Simulation summary

MgPtSn (Pnma) by r2SCAN -> states at the Fermi level per eV per atom of its element (Pt 5d) 0.16, states at the Fermi level per eV per atom of its element (Sn 5s) 0.036, states at the Fermi level per eV per atom of its element (Sn 5p) 0.37
Al₂Pt₃Sr (P6/mmm) by r2SCAN -> states at the Fermi level per eV per atom of its element (Sr 4d) 0.20, states at the Fermi level per eV per atom of its element (Pt 5d) 0.11, states at the Fermi level per eV per atom of its element (Al 3p) 0.23
Zr8O2N3 (C2/m) by r2SCAN -> states at the Fermi level per eV per atom of its element (Zr 4d) 0.61, states at the Fermi level per eV per atom of its element (O 2p) 0.097, states at the Fermi level per eV per atom of its element (N 2p) 0.14
NbRh₆Sc (Fm-3m) by r2SCAN -> states at the Fermi level per eV per atom of its element (Sc 3d) 0.17, states at the Fermi level per eV per atom of its element (Nb 4d) 0.40, states at the Fermi level per eV per atom of its element (Rh 4d) 0.59
LaAu5Ga2Sn (P4/mmm) by r2SCAN -> states at the Fermi level per eV per atom of its element (La 5d) 0.76, states at the Fermi level per eV per atom of its element (La 4f) 0.099, states at the Fermi level per eV per atom of its element (Au 5d) 0.10, states at the Fermi level per eV per atom of its element (Ga 4s) 0.057, states at the Fermi level per eV per atom of its element (Ga 4p) 0.34, states at the Fermi level per eV per atom of its element (Sn 5s) 0.11
BiO₂W (R-3m) by r²SCAN+U -> states at the Fermi level per eV per atom of its element (Bi 6s) 0.026, states at the Fermi level per eV per atom of its element (Bi 6p) 0.38, states at the Fermi level per eV per atom of its element (W 5d) 0.033, states at the Fermi level per eV per atom of its element (O 2p) 0.015
Ba₂GePt (R3m) by r²SCAN+rVV10 -> states at the Fermi level per eV per atom of its element (Ba 5d) 0.52, states at the Fermi level per eV per atom of its element (Pt 5d) 0.28, states at the Fermi level per eV per atom of its element (Ge 4s) 0.028, states at the Fermi level per eV per atom of its element (Ge 4p) 0.63
Co₃Ga₄ (C2/m) by r2SCAN -> states at the Fermi level per eV per atom of its element (Co 3d) 0.35, states at the Fermi level per eV per atom of its element (Ga 4s) 0.021, states at the Fermi level per eV per atom of its element (Ga 4p) 0.11
BaCu₄S₄ (I4/m) by r2SCAN -> states at the Fermi level per eV per atom of its element (Ba 5d) 0.083, states at the Fermi level per eV per atom of its element (Cu 3d) 0.53, states at the Fermi level per eV per atom of its element (S 3p) 0.60
Ga₃PtSr₂ (P6₃/mmc) by r2SCAN -> states at the Fermi level per eV per atom of its element (Sr 4d) 0.29, states at the Fermi level per eV per atom of its element (Pt 5d) 0.23, states at the Fermi level per eV per atom of its element (Ga 4s) 0.046, states at the Fermi level per eV per atom of its element (Ga 4p) 0.27
Al₁₂InMg₁₆ (Cm) by r2SCAN -> states at the Fermi level per eV per atom of its element (In 5s) 0.14, states at the Fermi level per eV per atom of its element (In 5p) 0.37, states at the Fermi level per eV per atom of its element (Al 3p) 0.30
MnCoB2 (Pmc21) by r2SCAN -> states at the Fermi level per eV per atom of its element (Mn 3d) 0.63, states at the Fermi level per eV per atom of its element (Co 3d) 0.72, states at the Fermi level per eV per atom of its element (B 2p) 0.088